Li2Sr3B26 (space group Cmmm) (compare: mixture) was studied in DFT-PBEsol, where its PBEsol band gap equals 0.15 eV.

In4Mo3Pd25 (space group Fm-3m) (compare: mixture) was studied in DFT-PBEsol, where its PBEsol band gap equals 0.00 eV.

Au3CuTa8 (space group Pmmm) (compare: mixture) was studied in DFT-PBEsol, where its PBEsol band gap equals 0.00 eV.

In the lab, HfN (Fm-3m) shows a band gap of 0 eV (a metal, no gap). Within DFT-PBEsol, δ-HfN (compare: structure) is found to have a PBEsol band gap of 0.00 eV.

Within DFT-PBEsol, AsCo2Sc (space group Fm-3m) (compare: mixture) is found to have a PBEsol band gap of 0.00 eV.